## O vacancy near the interface of SiO₂-on-Si(001) (structure model 3), site in the amorphous SiO₂ film, 5.6 Å off interface 1, CN = 2 (Si)
TASK results
remark: one site in one model; includes a wider rearrangement of the stack; not converged with the cell's size; the same calculation in HSE06 missed its lab check
effective correlation energy U (charge +1): -3.85 eV

## N_O centre near the interface of Al₂O₃-capped Al₀.₂₅Ga₀.₇₅N(0001), depth 2.8 Å in a-Al₂O₃ from interface 1 with the Ga face (0001) of Al₀.₂₅Ga₀.₇₅N, site with 4 Al neighbours
HISS results
remark: one site in one model; includes a wider rearrangement of the stack; its depth differs with its charge; the same calculation in HSE06 missed its lab check
effective correlation energy U (charge +2): 0.23 eV
effective correlation energy U (charge +1): 1.38 eV
effective correlation energy U (charge 0): -1.21 eV

## O vacancy near the interface of monoclinic ZrO₂ with its (001) face on amorphous SiO₂, site in the amorphous SiO₂ film, 4.6 Å off interface 2, CN = 2 (Si)
HISS results
remark: one site in one model; not converged with the cell's size; the same calculation in HSE06 missed its lab check
effective correlation energy U (charge +1): -1.60 eV

## interstitial carbon near the interfaces of SiO₂ with the two polar faces of 4H-SiC (model 3), SiO₂/4H-SiC(0001) Si-face interface 1, 1.3 Å into the amorphous SiO₂, neighbours 1 O, 1 Si at q = +2 and 1 O, 2 Si at q = -2
r²SCAN results
remark: one site in one model; includes a wider rearrangement of the stack; the same calculation in HSE06 missed its lab check
effective correlation energy U (charge +1): 0.69 eV
effective correlation energy U (charge 0): 2.39 eV
effective correlation energy U (charge -1): 0.49 eV

## extra F atom at an interstitial site near the amorphous HfO₂/amorphous InGaZn₄O₇ interface, amorphous InGaZn₄O₇ layer, 0.4 Å away from interface 2, bonded to 2 hafnium atom(s) when the charge is +1 and 1 when it is -1
HSE results
remark: one site in one model; includes a wider rearrangement of the stack; involves a charge at which the stack's own anions bond to each other; the defect moves or rebonds away from this site; not converged with the cell's size; its depth differs with its charge; this method missed its lab check
effective correlation energy U (charge 0): -1.61 eV

## (O₂)_i in low-density a-InGaZnO₄ (ρ = 4.75 g cm⁻³), averaged over sites lining the voids
DD-PBE0 results
remark: a learned potential made the glass; not checked against measurements, and a related check on crystals missed
effective correlation energy U: 0.57 eV

## interstitial O near the interface of amorphous Al2O3 on amorphous InGa3Zn2O8, 5.8 Å into the amorphous InGa3Zn2O8 from interface 1, bonded to 1 O at charge +2, bonded to 1 Ga + 2 In + 1 Zn at charge -2
r²SCAN results
remark: one site in one model; the defect moves or rebonds away from this site; the same calculation in HSE06 missed its lab check
effective correlation energy U (charge +1): 0.08 eV

## O interstitial near the amorphous Al₂O₃/monolayer MoS₂ interface, 0.4 Å into the monolayer MoS2 from interface 1, bonded to 1 S at charge 0, bonded to 2 Al + 1 H at charge -2
HISS results
remark: one site in one model; includes a wider rearrangement of the stack; the defect moves or rebonds away from this site; not converged with the cell's size; its depth differs with its charge; the same calculation in HSE06 missed its lab check
effective correlation energy U (charge -1): -2.27 eV